## NbTiO4 (Cm, No. 8)
r2SCAN results
lattice parameter a: 8.939 Å
lattice parameter b: 6.704 Å
lattice parameter c: 7.316 Å

## AlGa7Te2Se6 (P3m1, No. 156), Cd dopant on a Ga site (Cd_Ga) (site 3 of 7), 1/28 substitution
r2SCAN+D3(BJ) results
lattice parameter a: 3.856 Å
lattice parameter c: 32.36 Å
avg. dopant–NN distance (4 neighbors): 2.594 Å
change in cell volume per atom: 0.142 %

## Pb3O4 (Pbam, No. 55), P dopant on an O site (P_O) (3-fold site), 1/16 substitution
r2SCAN results
lattice parameter a: 7.184 Å
lattice parameter b: 10.02 Å
lattice parameter c: 3.500 Å
avg. dopant–NN distance (3 neighbors): 2.635 Å
change in cell volume per atom: 5.572 %

## Np3Se4 (I-43d), P substituting for Se, 12.5% P
PBEsol results
lattice parameter a: 8.487 Å
avg. dopant–NN distance (9 neighbors): 2.987 Å
change in cell volume per atom: -2.030 %

## Pt3CoZr2Si4 (P-4m2, No. 115)
PBEsol results
lattice parameter a: 3.792 Å
lattice parameter c: 10.61 Å

## monoclinic Nb6C5 (C2/m, No. 12), Cd dopant on a Nb site (Cd_Nb) (site 2 of 2), 1/18 substitution
r2SCAN results
lattice parameter a: 5.520 Å
lattice parameter b: 9.527 Å
lattice parameter c: 5.510 Å
avg. dopant–NN distance (5 neighbors): 2.474 Å
change in cell volume per atom: 1.331 %

## Rh5W3 (Amm2, No. 38)
r2SCAN results
lattice parameter a: 4.389 Å
lattice parameter b: 5.468 Å
lattice parameter c: 9.565 Å

## GaCoTaLi (F-43m, No. 216), Mo dopant on a Ta site (Mo_Ta), 1/8 substitution
r2SCAN results
lattice parameter a: 5.866 Å
avg. dopant–NN distance (8 neighbors): 2.517 Å
change in cell volume per atom: -0.227 %